Q: What does HSE06@PBE give for Mg2P4SiSn [I-4, no. 82]?
A: The calculated bandgap energy is 2.35 eV.

Q: What does PBE give for Li4AgCuSb2 [R3m]?
A: The volume is 17.2 A^3/atom.

Q: What does PBEsol give for phenacite-type Ge3N4(0001) (4.6-Å-thick slab)?
A: The electron affinity χ is 5.75 eV.

Q: What does rSCAN give for BaO6SrTi2 [Fm-3m, no. 225] (remark: doubtful: it includes the strain energy of another functional's geometry)?
A: The alloy formation enthalpy from the I4/mcm parent compounds SrTiO3 and BaTiO3 is 9.085 meV per atom.